Simulation summary

compound	case	method	remark	isotropic hyperfine coupling constant of ¹⁷⁷Hf [MHz]	¹⁷⁷Hf anisotropic hyperfine parameter b (A∥ = a + 2b) [MHz]
monoclinic hafnium oxide	lithium interstitial defect next to a lutetium substitutional on hafnium, charge +1, spin 1/2, about C1 symmetry, nucleus: Hf with 7 O at 2.04 to 2.22 Å, 2.14 Å from the atom with the most spin	DD-PBE0 on HSE06 geometries	the isotropic part lacks core polarization	-18.4	-0.71